Calculated properties

According to PBEsol ΔSCF on r2SCAN+rVV10 geometries, a surface Ru atom (bonded to 6 Al and 4 Ru, and to Cl of the adsorbate; 0.1 Å above the adsorbate-free surface's top heavy atom; one of 3 alike) beside reacted TaCl5 (split into Cl4Ta (on Al and Ru) and Cl (on Al and Ru)) on clean (110)-oriented RuAl surface (coverage 1.00 per nm²) (remark: its lab check passed, but had no case like this; other products may be lower) has a Ru 3d5/2 CLS relative to the substrate component of 0.03 eV. At the PBEsol ΔSCF on r2SCAN+rVV10 geometries level, a Ru atom (in C9H9O3Ru; bonded to 7 C) of the adsorbed product of the step Ru(dmbd)(CO)3 → C9H9O3Ru* + H* (Ru(dmbd)(CO)3 dissociates at a C-H bond of one of the diene's methyls; dmbd = 2,3-dimethylbutadiene) on (0001) face of ruthenium with 25% of its hcp hollows filled by oxygen in a 2×2 superstructure (coverage 0.99 per nm²) (remark: not checked against measurements; the product may have lower forms; less sure for a transition metal in a compound) shows a core-level Ru 3d5/2 binding-energy shift (relative to Ru bonded to 7 C in gaseous Ru(dmbd)(CO)3, after adding the adsorbate-free surface's work function) of -1.13 eV. At the r2SCAN ΔSCF on r2SCAN+rVV10 geometries level, a Ru atom (in a molecule with no bond to the surface; bonded to 10 C) of intact adsorbed (benzene)(1,3-cyclohexadiene)ruthenium on amorphous SiO2 with a surface OH density of 4.1 nm⁻² (coverage 0.69 per nm²) (remark: not checked against measurements; one small patch, and a learned potential made the glass; the surface is metastable, as it has a lower form; less sure for a transition metal in a compound) shows a core-level Ru 3d5/2 binding-energy shift (relative to Ru bonded to 10 C in gaseous Ru(C6H6)(chd)) of 0.20 eV, an initial-state part of the Ru 3d5/2 shift (relative to Ru bonded to 10 C in gaseous Ru(C6H6)(chd)) of 0.81 eV and a final-state (screening) part of the Ru 3d5/2 shift (relative to Ru bonded to 10 C in gaseous Ru(C6H6)(chd)) of -0.61 eV.